compound & case & functional & remark & average energy of the resonant Zr d level in the conduction band (VBM = 0) [eV] & Zr d-band minimum in the conduction band (relative to EV) [eV] & upper edge of the zirconium d resonance in the conduction band with respect to the valence-band maximum [eV] & Zr d-level filling in the conduction band [%] & Zr site-projected character of the CB-resonant Zr d state [%] \\
\hline
Zn2SnO4 (P4122) with 12.5% of the Sn sites occupied by Zr (1.5×10²¹ cm⁻³) & periodically repeated neutral dopants, lattice constants fixed at the undoped r2SCAN values, no SOC & HSE06 on r2SCAN geometries & not checked against measurements & 6.56 & 6.28 & 7.01 & 0.0 & 60 \\
R3m InGaZnO4 with Zr substituted for 4% of the Zn atoms (4.9×10²⁰ cm⁻³) & periodically doped crystal, Ga and Zn segregated by layer, neutral dopants, cell held at the pristine r2SCAN size and shape, no spin-orbit interaction & TASK on r2SCAN geometries & not checked against measurements & 5.11 & 5.07 & 5.17 & 0.0 & 54 \\